Crystal	Functional	Remark	log10 of the rate constant for desorption in s⁻¹ at 200 °C	log10 of the rate constant for desorption in s⁻¹ at 300 °C	log10 of the rate constant for desorption in s⁻¹ at 400 °C
Al(EtCp)Cl2 adsorbed on Al-terminated RuAl(100)	detailed balance with unit sticking on rev-vdW-DF2	this method missed its lab check on binding energies	-7.7	-3.0	0.2